Computed values

With r²SCAN+rVV10, we obtain for Ca and Hf co-doped wurtzite GaN (25% and 25% of cation sites, respectively) (fully relaxed, single Ga₂₄Ca₁₂Hf₁₂N₄₈ SQS, single domain) (remark: not checked against measurements) a piezoelectric constant e33 of 1.99 C/m2, a piezoelectric constant e31 of -0.56 C/m2, a piezoelectric constant e15 of -0.26 C/m2 and a piezoelectric modulus e31,f of a laterally clamped film of -1.95 C/m2. Calculations on the (771) grain boundary (Σ = 99, symmetric tilt about [11̄0]) in f.c.c. rhodium with r2SCAN (remark: a lower structure may exist; may depend on the cell's size) yield a largest interstitial void radius, measured to the nearest nucleus of 2.08 angstrom. With r²SCAN+rVV10, we obtain for one He atom in InGaZnO₄ glass (static structure, most stable location in one simulation box, center-to-nearest-atom distance in undisturbed glass: 1.87 Å, shortest contact: He···O 2.38 Å) (remark: a learned potential made the glass; bonds of the glass change) a highest harmonic eigenfrequency of the guest with the glass immobilised of 400 cm⁻¹, a 2nd highest harmonic vibrational wavenumber of the guest in the rigid glass of 280 cm⁻¹ and a 3rd highest harmonic frequency of the guest (host atoms fixed) of 160 cm⁻¹. With transition-state theory on ωB97M(2)//PBE0-D3(BJ), we obtain for the gas-phase reaction ZrCl3(NHEt) → ZrHCl3 + HN=CHMe (remark: not checked against measurements; the saddle lies below the separated products) a log10 of the HPL rate constant k∞ in s⁻¹ at 200 °C of -6.6, a log10 of the HPL rate constant k∞ in s⁻¹ at 300 °C of -2.5 and a log10 of the HPL rate constant k∞ in s⁻¹ at 400 °C of -0.1.